YRh4B4 in P42/nmc, r2SCAN structure by r²SCAN with spin–orbit coupling + Boltzmann transport with a constant mean free path (remark: not checked against measurements) => transverse orbital magnetoresistance Δρ/ρ at Bλ = 100 T nm (averaged over three axes) 2.1 %, transverse orbital magnetoresistance Δρ/ρ at Bλ = 1000 T nm (averaged over three axes) 46 %, longitudinal Lorentz-force magnetoresistance Δρ/ρ0 (three-axis mean, B × mean free path = 100 T nm) 0.84 %, longitudinal Lorentz-force magnetoresistance Δρ/ρ0 (three-axis mean, B × mean free path = 1000 T nm) 15 %
Ti2AlC MAX phase in P63/mmc, r2SCAN structure by HSE06 + Boltzmann transport with a constant mean free path (remark: not checked against measurements) => transverse orbital magnetoresistance Δρ/ρ at Bλ = 100 T nm (averaged over three axes) 1.0 %, transverse orbital magnetoresistance Δρ/ρ at Bλ = 1000 T nm (averaged over three axes) 32 %, longitudinal Lorentz-force magnetoresistance Δρ/ρ0 (three-axis mean, B × mean free path = 100 T nm) 0.34 %, longitudinal Lorentz-force magnetoresistance Δρ/ρ0 (three-axis mean, B × mean free path = 1000 T nm) 5.7 %
Tl in Im-3m, r2SCAN structure by r²SCAN with spin–orbit coupling + Boltzmann transport with a constant mean free path (remark: not checked against measurements; the lattice has imaginary phonons at 295 K in one or more functionals) => transverse orbital magnetoresistance Δρ/ρ at Bλ = 100 T nm (averaged over three axes) 0.26 %, transverse orbital magnetoresistance Δρ/ρ at Bλ = 1000 T nm (averaged over three axes) 12 %, longitudinal Lorentz-force magnetoresistance Δρ/ρ0 (three-axis mean, B × mean free path = 100 T nm) 0.090 %, longitudinal Lorentz-force magnetoresistance Δρ/ρ0 (three-axis mean, B × mean free path = 1000 T nm) 3.9 %
orthorhombic TaNiGe in Pnma, r2SCAN-relaxed structure, b < a < c by LAK + Boltzmann transport with a constant mean free path (remark: not checked against measurements) => transverse orbital magnetoresistance Δρ/ρ at Bλ = 100 T nm (averaged over three axes) 1.5 %, transverse orbital magnetoresistance Δρ/ρ at Bλ = 1000 T nm (averaged over three axes) 36 %, longitudinal Lorentz-force magnetoresistance Δρ/ρ0 (three-axis mean, B × mean free path = 100 T nm) 0.87 %, longitudinal Lorentz-force magnetoresistance Δρ/ρ0 (three-axis mean, B × mean free path = 1000 T nm) 20 %
Cu3Au-type ZrIr3, relaxed using the r2SCAN functional by LAK + Boltzmann transport with a constant mean free path (remark: not checked against measurements) => transverse orbital magnetoresistance Δρ/ρ at Bλ = 100 T nm (averaged over three axes) 0.76 %, transverse orbital magnetoresistance Δρ/ρ at Bλ = 1000 T nm (averaged over three axes) 26 %, longitudinal Lorentz-force magnetoresistance Δρ/ρ0 (three-axis mean, B × mean free path = 100 T nm) 0.36 %, longitudinal Lorentz-force magnetoresistance Δρ/ρ0 (three-axis mean, B × mean free path = 1000 T nm) 7.0 %
tetragonal ZrPd2 in I4/mmm, relaxed using the r2SCAN functional by HSE06 + Boltzmann transport with a constant mean free path (remark: not checked against measurements; the lattice has imaginary phonons at 295 K in one or more functionals) => transverse orbital magnetoresistance Δρ/ρ at Bλ = 100 T nm (averaged over three axes) 1.1 %, transverse orbital magnetoresistance Δρ/ρ at Bλ = 1000 T nm (averaged over three axes) 35 %, longitudinal Lorentz-force magnetoresistance Δρ/ρ0 (three-axis mean, B × mean free path = 100 T nm) 0.41 %, longitudinal Lorentz-force magnetoresistance Δρ/ρ0 (three-axis mean, B × mean free path = 1000 T nm) 17 %
TaIrSi in Pnma, r2SCAN structure, axes b < a < c by r²SCAN + Boltzmann transport with a constant mean free path (remark: not checked against measurements) => transverse orbital magnetoresistance Δρ/ρ at Bλ = 100 T nm (averaged over three axes) 1.9 %, transverse orbital magnetoresistance Δρ/ρ at Bλ = 1000 T nm (averaged over three axes) 70 %, longitudinal Lorentz-force magnetoresistance Δρ/ρ0 (three-axis mean, B × mean free path = 100 T nm) 0.87 %, longitudinal Lorentz-force magnetoresistance Δρ/ρ0 (three-axis mean, B × mean free path = 1000 T nm) 20 %
Pd5In3 in Pbam, r2SCAN structure, axes c < a < b by PBEsol + Boltzmann transport with a constant mean free path (remark: not checked against measurements) => transverse orbital magnetoresistance Δρ/ρ at Bλ = 100 T nm (averaged over three axes) 4.7 %, transverse orbital magnetoresistance Δρ/ρ at Bλ = 1000 T nm (averaged over three axes) 79 %, longitudinal Lorentz-force magnetoresistance Δρ/ρ0 (three-axis mean, B × mean free path = 100 T nm) 3.5 %, longitudinal Lorentz-force magnetoresistance Δρ/ρ0 (three-axis mean, B × mean free path = 1000 T nm) 39 %